Ni2AlGe (P4/mmm) / RPA@r2SCAN (remark: doubtful: the cell and its end members may not have kept one structure) / energy of mixing from NiAl and NiGe in the Pm-3m structure -30.02 meV/atom